Computed values

1. freestanding ZrO2 membrane with (001) faces and 8 cation layers, derived from the polar oIII polymorph (Pca2_1), P_s along c, 1×2 surface mesh, O²⁻ added to and removed from the positive and negative faces respectively, 1 each per 53 Å² cell: PBEsol on r2SCAN+rVV10 geometries (remark: not checked against measurements; rough, as the bare film leaves this phase) reaction energy ΔE_r for placing charges on the bare slab's two surfaces (per pair, exothermic if negative) 2.881 eV
2. freestanding HfO2 membrane with (011) faces and 8 cation layers, derived from the polar oIII polymorph (Pca2_1), polar c axis, +1.5% in-plane biaxial strain, 1 OH⁻ on the P+ face and 1 H⁺ on the P− face per 38 Å²: one-shot HSE06 on r2SCAN+rVV10 orbitals and geometries (remark: not checked against measurements; the bare film is only metastable) E_ads per charge pair put on the faces of the bare film by taking up H2O (negative if favourable) -2.448 eV